When a free-standing (100) film of 6 cation layers cut from monoclinic (P21/c) HfO2 (with 1 × (3 O replaced by 2 N) on each face per 27 Å² cell) is calculated with r2SCAN+rVV10 (remark: not checked against measurements), the diagonal component of the surface stress tensor along the 5.18 Å cell edge (tension positive) is -3.39 N/m, the tension-positive surface stress at right angles to the cell's 5.18 Å side is -2.99 N/m and the shear surface stress abs(f12) (axis 1 along the 5.18 Å lattice vector) is 3.03 N/m.

We ran rev-vdW-DF2 on the band of the O-H stretch of hydrogen-bonded OH bonded to Si (one mode per cell) at the reacting site after the step O-Ru(C5H5)* + H2O + H2O → O-Ru(OH)* + CpH + H2O (earlier: RuCp2 binds at O-H and loses Cp as CpH) on α-cristobalite SiO2(101) with a single-silanol density of 4.9 nm⁻² (1.6 nm² cell) (remark: not checked against measurements; the product may have lower forms) and found that its surface-normal component of the infrared intensity per cell is 140 km/mol.

When one impact of a neutral 5 eV H atom on reconstructed F-terminated a-Al2O3 surface (incident along the normal, aimed at a point 0.1 Å from the highest Al atom, on a line that passes 0.84 Å from F 1.3 Å above the top and 0.10 Å from Al at the top, slab at 0 K, at the moment of the greatest force on the projectile) is calculated with PBEsol on r2SCAN geometries (remark: not checked against measurements; one trajectory, not a mean; a learned potential made the glass), the E_pot − E_pot(slab at rest, projectile at ∞) is 2.21 eV.

When the band of the symmetric Ge-H stretch of GeH3 bonded to Ge (one mode per cell) at the reacting site after the step GeH4(g) → GeH3* + H* (at neighbouring atoms of two dimers in one row (bare Si and bare Ge)) on adsorbate-free Si(001)-(2x1) (2.4 nm² cell) is calculated with r2SCAN+rVV10 (remark: not checked against measurements; the product may have lower forms), the surface-normal component of the infrared intensity per cell is 26 km/mol.

When a single Cl adatom on Rh(111) is calculated with transition-state theory on RPBE with PBEsol's prefactor (remark: the same calculation in r2SCAN+rVV10 missed its lab check on barriers; only a scale, as the barrier is under 3 kT), the k_hop per path along the easiest direction (T = 250 °C) is 2.6e+11 s⁻¹ and the k_hop per path along the easiest direction (T = 400 °C) is 4.6e+11 s⁻¹.

When an O atom (neighbours Ga at 1.85 Å (which has 4 O), Zn at 1.99 Å (4 O), Zn at 2.00 Å (4 O), In at 2.44 Å (5 O); 1.94 Å from the defect) at an O vacancy (charge +2; the missing O was bonded to 1 In and 2 Zn; nearest metals Zn at 2.0 Å, In at 2.2 Å, Zn at 2.4 Å, Ga at 2.7 Å and Ga at 2.7 Å) in amorphous InGaZnO4 is calculated with LAK on r2SCAN geometries (remark: such values missed their lab check; a learned potential made the glass), the C_Q(¹⁷O) is -1.36 MHz and the asymmetry parameter of the nuclear quadrupole interaction is 0.46.

When Fe3 cluster on Cu(100) (lowest form found, unreacted with the surface) is calculated with r2SCAN+rVV10 (remark: this method missed its lab check), the Eb/n relative to isolated adatoms (positive = attractive) is 0.49 eV, the adatom detachment energy (one atom, final state an isolated adatom) is 0.86 eV, the E_f/atom, referenced to the bulk metal is 1.22 eV and the Eb/n relative to isolated gas-phase atoms (positive = bound) is 3.67 eV.

When the reaction Mo(acac)3* + H* → Mo(acac)2* + Hacac* on Mo(110) precovered with 9.1 H per nm² (1.75 nm² cell, Hacac: acetylacetone (enol), acac: acetylacetonate) is calculated with RPBE//rev-vdW-DF2 (remark: the barrier may be too low, as DFT didn't follow the whole path; DFT didn't follow the whole path), the activation energy relative to the separately adsorbed reactants is 2.54 eV.

We ran HSE06 on r2SCAN geometries on an O atom (bonded to 2 Ga and 1 Zn; 2.92 Å from the defect) at interstitial H (charge -1; as a hydroxyl; nearest metals Ga at 2.4 Å, Ga at 2.5 Å, Ga at 2.5 Å, Ga at 2.6 Å and Zn at 2.6 Å) in amorphous gallium-zinc oxide (5:1 Ga:Zn) (remark: such values missed their lab check; a learned potential made the glass; metals trap two of the electrons; includes a lasting rearrangement of the glass) and found that its C_Q(¹⁷O) is 5.13 MHz.

When CH2CH(CH2)NC(CH2)NC(CH2)CH2_ad → CH2C(CH2)NC(CH2)N_ad + CH2CHCH2_ad on NiSi(010) (Ni/Si-term., b < a < c) is calculated with harmonic transition-state theory on r2SCAN+rVV10//rev-vdW-DF2 (remark: the same calculation in rev-vdW-DF2 missed its lab check on barriers), the log10 of the forward rate coefficient in s⁻¹ at 200 °C is 3.4, the log10 of the forward rate coefficient in s⁻¹ at 300 °C is 5.2 and the log10 of the forward rate coefficient in s⁻¹ at 400 °C is 6.5.

We ran hybrid DFT (HSE06) on C on N's site next to interstitial H in h-BN (P63/mmc) (at the measured lattice, charge -1, spin 1/2, about C3v symmetry, nucleus: B with 2 N at 1.45 Å and 1 C at 1.51 Å, 2.16 Å from the atom with the most spin, mean of 3 alike) (remark: this charge is never the stable one) and found that its CQ(¹¹B) is 3.98 MHz, its nuclear quadrupole coupling asymmetry η is 0.36, its Voronoi spin population of the atom is 0.070 electrons, its s contribution to the site's PAW-sphere spin magnetisation is 0.003 electrons and its local p-channel spin population (PAW-sphere projection) is 0.037 electrons.